{"compound": "SiO2(0001) (α-quartz, 9.7 geminal SiOH/nm²)", "system": "etch step (*O)2SiF2 + HCl(g) + NH3(g) → (*O)SiClF2 + *OH + NH3(g) (HCl breaking the Si-O back bond, with NH3 as the proton's relay), 1.44 nm² surface cell", "method": "HSE06-D3(BJ)//r²SCAN+rVV10 with a CCSD(T) cluster correction", "remark": "r2SCAN+rVV10 missed its lab check on barriers; a higher saddle may lie on the way; the saddle covers only a later part of the step", "transition-state energy relative to the separated reactants [eV]": 0.57}
{"compound": "HfH3F + BH3 → HfH4 + BH2F (gas-phase ligand exchange)", "method": "PBE0-D3(BJ)//ωB97X-D3(BJ)", "remark": "not checked against measurements", "molar reaction enthalpy ΔrH at T = 298 K [kJ/mol]": 101.5}
{"compound": "HfO2:Be (Pca2₁, 3.12% cation-site substitution, 1.56% of O sites vacant for charge balance)", "system": "film constrained in plane to the (111) net of the polar phase, biaxially strained by -2%, own lowest-energy orientation, alloy modeled by one Hf31BeO63 SQS", "method": "PBEsol", "remark": "not checked against measurements", "calculated E_gap (counting any defect levels) [eV]": 3.73}
{"compound": "gaseous Ru(CO)4(py)", "system": "name: tetracarbonyl(pyridine)ruthenium", "method": "binary-encounter-Bethe (BEB) theory on Hartree-Fock orbitals with an ωB97M-V threshold", "remark": "not checked against measurements", "total cross section for ionization by electron impact at 8 eV [Å²]": 0.129, "total cross section for ionization by electron impact at 10 eV [Å²]": 0.761, "total cross section for ionization by electron impact at 12 eV [Å²]": 1.77, "total cross section for ionization by electron impact at 15 eV [Å²]": 3.67, "total cross section for ionization by electron impact at 20 eV [Å²]": 7.85, "total cross section for ionization by electron impact at 30 eV [Å²]": 16.1}
{"compound": "InGaZnO4", "space_group": "P2/m", "system": "Hf on In's site next to interstitial F, with its cations ordered, on the In site with 6 O neighbours at a mean 2.19 Å, net spin 1 μB at charge +1 and 0 μB at charge 0, in a metastable form at charge 0", "method": "HISS", "total mass-weighted distortion ΔQ (+1/0) [amu^½ Å]": 3.87, "maximum ionic displacement between the +1 and 0 charge states [angstrom]": 0.22}
{"compound": "gas-phase reaction [InMe2Cl]2 → 2 InMe2Cl", "method": "a collision-limit estimate on ωB97M(2)//PBE0-D3(BJ)", "remark": "not checked against measurements", "log10 of the upper-bound first-order rate constant (s⁻¹) in the high-pressure limit at 200 °C": 3.7, "log10 of the upper-bound first-order rate constant (s⁻¹) in the high-pressure limit at 300 °C": 6.4, "log10 of the upper-bound first-order rate constant (s⁻¹) in the high-pressure limit at 400 °C": 8.2}
{"compound": "Ti5Si3", "space_group": "No. 193", "system": "pair made of the oxygen interstitial and a vacant titanium site, Ti vacancy on the 4d site", "method": "PBEsol", "remark": "not checked against measurements; a lower pair with a displaced host atom isn't counted; only metastable, as the same atoms are lower as a pair", "relative formation energy of O (most stable site = 0) under extreme Ti-rich conditions, at which a native defect forms at no energy cost [eV]": 6.52, "relative formation energy of O (most stable site = 0) under extreme Si-rich conditions, at which a native defect forms at no energy cost [eV]": 5.10, "formation energy above that of the most favorable O site, for chemical potentials at the middle of their allowed range [eV]": 5.81}
{"compound": "β-Ga2O3", "system": "pair made of beryllium replacing gallium and a vacant oxygen site, with the Ga site 4-coordinated by O (⟨d⟩ = 1.84 Å) and the O site 3-coordinated by Ga (⟨d⟩ = 1.91 Å), net spin moment 1 μ_B at q = 0, 0 μ_B at q = -1, q = -1 metastable", "method": "HISS", "remark": "one charge is never the lowest (negative U); this method missed its lab check", "trap level Et − Ev (0/-1) [eV]": 4.46, "trap depth Ec − Et (0/-1) [eV]": 0.93}
{"compound": "monoclinic ZrO2", "space_group": "P21/c", "system": "Pt on Zr's site, net spin 1 μB at charge -3 and 0 μB at charge -4, in a metastable form at charge -3", "method": "DD-r²SCAN", "remark": "it has rearranged away from the named sites; one charge is never the lowest (negative U); such values missed their lab check", "structural relaxation energy of the q = -3 state from the atomic positions of the q = -4 state [eV]": 1.28, "dimensionless Huang–Rhys coupling constant S for the defect relaxing in charge state -3 from its charge -4 geometry": 47, "effective mode energy in charge state -3, one-dimensional -3/-4 configuration coordinate [meV]": 23, "structural relaxation energy of the q = -4 state from the atomic positions of the q = -3 state [eV]": 1.51, "dimensionless Huang–Rhys coupling constant S for the defect relaxing in charge state -4 from its charge -3 geometry": 64, "effective mode energy in charge state -4, one-dimensional -3/-4 configuration coordinate [meV]": 20}
{"compound": "[As(C2O4)(OH)2]⁻ in aqueous solution", "system": "seesaw, singlet, ligand bound by 2 carboxyl O; ligand, in any protonation state: oxalate", "method": "B3LYP-D4/C-PCM with no outer waters", "harmonic wavenumber of the highest-frequency mode [1/cm]": 3767}
{"compound": "wurtzite AlN", "system": "pair made of yttrium replacing aluminum and a vacant nitrogen site, charge -2, spin 1/2, about Cs symmetry, nucleus: N with 4 Al at 1.88 to 1.90 Å, 6.43 Å from the atom with the most spin, mean of 2 alike", "method": "HSE06", "isotropic hyperfine parameter A_iso of ¹⁴N [MHz]": 1.89, "¹⁴N dipolar HFCC A_dip (A∥ = A_iso + 2A_dip) [MHz]": 0.17, "CQ(¹⁴N) [MHz]": -0.14, "ηQ": 0.28, "spin-up minus spin-down electron count in the atom's Voronoi cell [electrons]": 0.004, "PAW-sphere s spin population of the atom [electrons]": 0.001}
{"compound": "AlAs", "space_group": "No. 216", "system": "As substituting for Al at the core of the As-core 90° Shockley partial, Burgers vector 1/6⟨112⟩, line along ⟨110⟩, glide plane (111), core structure: glide set, with the double-period reconstruction, one defect per 16.1 Å of line", "method": "r2SCAN", "dNN(As), bulk, q = +1 [angstrom]": 2.55, "Löwdin atomic charge on As in the bulk (q = +1) [e]": 0.25, "Hirshfeld μ(As), bulk site, charge state +1 [Bohr magnetons]": 0.07}